Si2N2O (space group Cmc21), vacancy of O next to interstitial H, charge -2, spin 1/2, about C1 symmetry, nucleus: N with 3 Si at 1.68 to 1.89 Å, 1.89 Å from the atom with the most spin / HSE / smallest-magnitude principal value of the ¹⁴N hyperfine tensor: 23.3 MHz / principal component of A(¹⁴N) with the second-largest magnitude: 23.4 MHz / largest-magnitude principal component of the nitrogen-14 hyperfine interaction: 28.9 MHz / part of the ¹⁴N hyperfine constant a_iso due to core-electron spin polarization: -1.32 MHz
beta-Si₃N₄, B-B pair (B_Si–B_Si), charge -1, spin 1/2, about Cs symmetry, nucleus: N with 3 Si at 1.72 to 1.73 Å, 2.83 Å from the atom with the most spin, mean of 2 alike / HSE / smallest-magnitude principal value of the ¹⁴N hyperfine tensor: 0.69 MHz / principal component of A(¹⁴N) with the second-largest magnitude: 0.70 MHz / largest-magnitude principal component of the nitrogen-14 hyperfine interaction: 9.99 MHz / part of the ¹⁴N hyperfine constant a_iso due to core-electron spin polarization: -2.90 MHz
wurtzite AlN, Cl on the N site (Cl_N), charge +1, spin 1/2, about Cs symmetry, nucleus: N with 4 Al at 1.85 to 1.90 Å, 3.21 Å from the atom with the most spin / HSE / smallest-magnitude principal value of the ¹⁴N hyperfine tensor: 28.4 MHz / principal component of A(¹⁴N) with the second-largest magnitude: 28.6 MHz / largest-magnitude principal component of the nitrogen-14 hyperfine interaction: 35.5 MHz / part of the ¹⁴N hyperfine constant a_iso due to core-electron spin polarization: -1.67 MHz
wurtzite GaN, gallium–nitrogen divacancy (Vac_Ga–Vac_N), charge -1, spin 1/2, about C1 symmetry, nucleus: N with 3 Ga at 1.92 to 1.93 Å, with the most spin / HSE / smallest-magnitude principal value of the ¹⁴N hyperfine tensor: -1.34 MHz / principal component of A(¹⁴N) with the second-largest magnitude: -1.40 MHz / largest-magnitude principal component of the nitrogen-14 hyperfine interaction: 114 MHz / part of the ¹⁴N hyperfine constant a_iso due to core-electron spin polarization: -39.1 MHz